Simulation summary

[PBEsol] La4IrPdTe2 in P2/m, neutral iridium vacancy (V_Ir), relative to the pure elements, supercell of 32 atoms: defect formation energy = 1.67 eV
[PBEsol] SnZrGe2O7 in C2, neutral oxygen vacancy (V_O) (site 3 of 4), relative to the pure elements, supercell of 33 atoms: defect formation energy = 3.69 eV
[HSE06] HgZnSeTe in Pm, neutral tellurium vacancy (V_Te) (next to 2 Hg and 2 Zn), relative to the pure elements, supercell of 24 atoms (remark: doubtful: it includes the strain energy of another functional's geometry): defect formation energy = 1.88 eV
[r²SCAN+SOC] HfZr4Nb2N7 in Cm, neutral zirconium vacancy (V_Zr) (site 4 of 4), relative to the pure elements, supercell of 42 atoms (remark: doubtful: it includes the strain energy of another functional's geometry): defect formation energy = 2.47 eV
[AM05] Na4TcO5 in I4, neutral oxygen vacancy (V_O) (5-fold site), relative to the pure elements, supercell of 30 atoms (remark: doubtful: it includes the strain energy of another functional's geometry): defect formation energy = 3.61 eV
[r²SCAN] MnRuCoSn in F-43m, neutral antisite ruthenium on the cobalt sublattice (Ru_Co), relative to the pure elements, supercell of 32 atoms (remark: doubtful): defect formation energy = -0.32 eV
[MACE-MPA-0 (machine-learned potential)] Ga6AlP3As4 in Imm2, neutral As-on-P antisite (site 3 of 3), 28-atom cell, from the pure elements: defect formation energy = 0.12 eV
[vdW-DF-cx] Co4Cu in I4/mmm, neutral copper vacancy (V_Cu), Cu-rich limit, 25-atom supercell (remark: doubtful: it includes the strain energy of another functional's geometry): defect formation energy = 1.80 eV
[PBEsol] Cd2Zn6S5Se3 in P3m1, neutral sulfur vacancy (V_S) (site 5 of 5), relative to the pure elements, supercell of 48 atoms: defect formation energy = 3.70 eV
[r²SCAN] Fr2RuF6 in P-3m1, neutral Fr vacancy, 27-atom cell, from the pure elements (remark: doubtful: the reference from which the result counts may be unsound): defect formation energy = 3.79 eV
[PET-OMAD-S (machine-learned potential)] La3Ga3Ge in Imm2, neutral Ga-on-Ge antisite, 35-atom cell, from the pure elements: defect formation energy = 0.48 eV
[HSE06] Ga7AlAs7Sb in R3m, neutral gallium vacancy (V_Ga) (site 4 of 7), relative to the pure elements, supercell of 48 atoms (remark: doubtful: it includes the strain energy of another functional's geometry): defect formation energy = 4.10 eV
[PET-OMAD-S (machine-learned potential)] VW in Fd-3m, neutral V-on-W antisite, 32-atom cell, V-rich: defect formation energy = -0.01 eV
[PBEsol] SrSi2-type BaSi2, neutral silicon self-interstitial (Si_i), Si-rich limit, 24-atom supercell: defect formation energy = 2.38 eV
[SCAN+rVV10] Hf10PtSb5 in C2, neutral antimony vacancy (V_Sb) (next to 10 Hf), relative to the pure elements, supercell of 32 atoms (remark: doubtful: it includes the strain energy of another functional's geometry): defect formation energy = 4.30 eV
[LDA] Pb3SnS4 in Amm2, neutral antisite tin on the sulfur sublattice (Sn_S) (next to 3 Pb and 2 Sn), relative to the pure elements, supercell of 24 atoms (remark: doubtful: it includes the strain energy of another functional's geometry): defect formation energy = 2.76 eV
[r²SCAN+rVV10] Ga3Al4P6As in R3m, neutral antisite gallium on the aluminum sublattice (Ga_Al) (site 3 of 4), relative to the pure elements, supercell of 56 atoms: defect formation energy = 0.45 eV
[HSE06+D3(BJ)] In2Ga2SSe3 in Pm, neutral antisite selenium on the sulfur sublattice (Se_S) (next to 3 Ga), relative to the pure elements, supercell of 32 atoms (remark: doubtful: it includes the strain energy of another functional's geometry): defect formation energy = 0.16 eV
[vdW-DF] BaScAsO5 in C2/c, neutral oxygen vacancy (V_O) (site 2 of 3), relative to the pure elements, supercell of 32 atoms (remark: doubtful: it includes the strain energy of another functional's geometry): defect formation energy = 2.43 eV
[HSE06+D3(BJ)] HfPt2S3Se3 in P3m1, neutral antisite sulfur on the platinum sublattice (S_Pt) (next to 6 S), relative to the pure elements, supercell of 36 atoms (remark: doubtful: it includes the strain energy of another functional's geometry): defect formation energy = 3.28 eV
[r²SCAN] Mg3Y3AuAgCu in P3, neutral Au-on-Y antisite, 27-atom cell, from the pure elements: defect formation energy = 1.05 eV
[HSE06] ordered Hf0.25Ti0.75Si in Pmc21, neutral silicon vacancy (V_Si) (next to 2 Hf, 2 Si and 5 Ti), relative to the pure elements, supercell of 32 atoms (remark: doubtful: it includes the strain energy of another functional's geometry): defect formation energy = 3.01 eV
[r²SCAN+D3(BJ)] LiSb3O8 in P21/c, neutral Li vacancy, 48-atom cell, from the pure elements: defect formation energy = 6.64 eV
[optPBE-vdW] Ru6Al5P in Immm, neutral ruthenium vacancy (V_Ru) (next to 7 Al, 1 P and 6 Ru), relative to the pure elements, supercell of 24 atoms (remark: doubtful: it includes the strain energy of another functional's geometry): defect formation energy = 1.46 eV
[PBEsol] ordered Hf1.5Zr0.5N in C2/m, neutral nitrogen vacancy (V_N) (next to 5 Hf and 1 Zr), relative to the pure elements, supercell of 36 atoms: defect formation energy = 4.01 eV
[HSE06] BaSc2Pt2 in I4/mmm, neutral Sc-on-Ba antisite, 25-atom cell, from the pure elements (remark: doubtful: it includes the strain energy of another functional's geometry): defect formation energy = 0.51 eV
[PBEsol] SrCaMgPSb in Cmc21, neutral strontium vacancy (V_Sr), relative to the pure elements, supercell of 30 atoms: defect formation energy = 4.33 eV
[LDA] CrRh4Ga3 in R-3m, neutral rhodium vacancy (V_Rh) (14-fold site), relative to the pure elements, supercell of 32 atoms (remark: doubtful: it includes the strain energy of another functional's geometry): defect formation energy = 1.82 eV
[PBEsol] Ba2AgIn7 in P-4m2, neutral indium vacancy (V_In) (site 4 of 5), relative to the pure elements, supercell of 30 atoms (remark: doubtful: a label or description may not fit the structure that was computed): defect formation energy = 0.63 eV
[PBEsol] Mn2Cr3AlSe8 in R-3m, neutral manganese vacancy (V_Mn), relative to the pure elements, supercell of 28 atoms: defect formation energy = 0.78 eV
[AM05] Ta5Nb3C4 in Cm, neutral Ta vacancy (site 2 of 5), 36-atom cell, from the pure elements (remark: doubtful: it includes the strain energy of another functional's geometry): defect formation energy = 5.75 eV
[r²SCAN] Ag15InSn4 in P4/mmm, neutral antisite indium on the silver sublattice (In_Ag) (site 3 of 6), relative to the pure elements, supercell of 40 atoms (remark: doubtful): defect formation energy = 0.11 eV